Calculated properties

ScInN2 (space group P4/mmm), (110) surface, 6.9 Å film
functional: PBE
average nearest-neighbor distance: 2.246 Å
distance between the top and bottom atomic planes of the slab: 4.676 Å
minimum nearest-neighbour distance: 2.185 Å

GeSi$_{2}$C$_{3}$ (space group P3m1), neutral missing C atom (next to 1 Ge and 3 Si), 24-atom cell
functional: r2SCAN+D3(BJ)
remark: doubtful
calculated largest E$_{g}$ near the Fermi energy: 0.640 eV

InTe (space group P6$_{3}$/mmc), Cd replacing In, 1 in 16
functional: LDA
remark: doubtful: it includes the strain energy of another functional's geometry
substitutional energy: 0.40 eV

Ba$_{2}$ZrPbO$_{6}$ (space group I4/m)
functional: PBEsol
remark: doubtful
elastic Debye temperature θ$_{D}$: 330.9 K